| Crystal | Symmetry | System | Theory | Upper cut-off frequency enclosing 50% of the integrated spectral thermal conductivity κ(ω) [cm^-1] | Upper cut-off frequency enclosing 90% of the integrated spectral thermal conductivity κ(ω) [cm^-1] |
|---|---|---|---|---|---|
| Lu3Au3Sb4 | I-43d | at 600 K | r2SCAN | 24 | 70 |